* PbCu₂O₄ [P4/mnc]: r2SCAN+U mass density 6.68 g/cm3, ΔE vs. competing phases 199 meV atom⁻¹
* Mg15Te4Se11 [P21]: DFT-r2SCAN mass density 3.43 g/cm3, ΔE vs. competing phases 9 meV atom⁻¹, E_coh per atom 3.44 eV per atom
* NaTiW5Si12N24 [Pmm2]: r2SCAN+rVV10 mass density 5.75 g/cm3, ΔE vs. competing phases 43 meV atom⁻¹, E_coh per atom 6.32 eV per atom, DOS at EF 0.07 per eV per atom
* La₂Ru₃Os [R3̄m]: DFT-r2SCAN mass density 11.21 g/cm3, ΔE vs. competing phases 38 meV atom⁻¹, E_coh per atom 5.94 eV per atom, DOS at EF 0.72 per eV per atom
* Cs₂InRhTe₂Se₂ [P3̄m1]: r2SCAN+rVV10 mass density 6.15 g/cm3, ΔE vs. competing phases 90 meV atom⁻¹, E_coh per atom 3.42 eV per atom
* KBa₂Mg₂Mn₃As₅ [P4/nmm]: r2SCAN+rVV10 mass density 4.77 g/cm3, ΔE vs. competing phases 26 meV atom⁻¹, E_coh per atom 3.64 eV per atom
* Pt3Bi4 [R-3m]: r2SCAN+D4 mass density 13.34 g/cm3, ΔE vs. competing phases 74 meV atom⁻¹, DOS at EF 0.49 per eV per atom
* ThCoC [P4₂/mmc]: DFT-r2SCAN mass density 10.10 g/cm3, ΔE vs. competing phases 2 meV atom⁻¹, E_coh per atom 6.40 eV per atom, DOS at EF 0.43 per eV per atom
* SmNiO₃ [R3̄]: DFT-HSE06 mass density 7.94 g/cm3, ΔE vs. competing phases 36 meV atom⁻¹
* Na₂ZnSiTe₄ [I4̄]: r2SCAN+rVV10 mass density 4.23 g/cm3, E_coh per atom 2.93 eV per atom
* pyrochlore Y₂V₂O₇: DFT-r2SCAN mass density 5.21 g/cm3, ΔE vs. competing phases 49 meV atom⁻¹, E_coh per atom 6.65 eV per atom, DOS at EF 0.09 per eV per atom
* CdTe [I4̄3d]: r2SCAN+rVV10 mass density 5.97 g/cm3, ΔE vs. competing phases 102 meV atom⁻¹, E_coh per atom 2.32 eV per atom [expt.: CdTe (F-43m): density 5.85 g/cm³ (300 K); CdTe (zincblende, F-43m): cohesive energy 2.08 eV per atom]